Q: What does SevenNet-l3i5 (machine-learned potential) give for InScEr2O (space group No. 123)?
A: The shear modulus (Hill average) is 38.34 GPa, the Young's modulus (Hill average) is 102.7 GPa, the elastic constant C11 is 146.6 GPa, the elastic constant C12 is 73.43 GPa, the elastic constant C13 is 91.51 GPa and the elastic constant C33 is 161.2 GPa.